Formula & Symmetry & Theory & Result \\
\hline
NTa$_4$ & Pm$\bar{3}$m, cubic & r2SCAN & volume 15.7 Å³ per atom \\
C$_3$NbZr$_2$ & Immm, orthorhombic & PBE & density of states within about 0.2 eV of the Fermi level 0.277 states/eV per atom \\